Computed values

When LiSn (P2/m, no. 10) is calculated with PBE, the density is 5.00 g/cm³, the energy above competing phases is -36 meV/atom, the cohesive energy is 2.72 eV/atom and the states at Fermi level is 0.29 per eV per atom. When LuAlO3 (I41/a) is calculated with HSE06, the volume is 11 Å³/atom. When NbFeCo2 (Fm-3m) is calculated with r2SCAN, the density is 8.46 g/cm³, the energy above competing phases is 56 meV/atom, the cohesive energy is 5.25 eV/atom and the states at Fermi level is 0.46 per eV per atom. When CdTi(BO3)2 (P6_3/m, no. 176) is calculated with r2SCAN, the density is 4.50 g/cm³ and the cohesive energy is 6.08 eV/atom.